Computed values

Y3FeNi (C2/m) by DFT-r2SCAN -> maximum atomic magnetic moment μ_max 2.58 μ_B, saturation magnetization 0.00 T, magnitude of the spin polarisation of the Fermi-level density of states 0.00 %, energy of the lowest non-ferromagnetic order relative to the ferromagnetic state -32 meV per magnetic atom
LaCo2As3 (I4/mmm) by r²SCAN+rVV10 -> ρ 6.88 g/cm^3, formation energy with respect to competing phases 173 meV atom⁻¹, cohesion energy 4.49 eV/atom, density of states at the Fermi energy 0.62 per eV per atom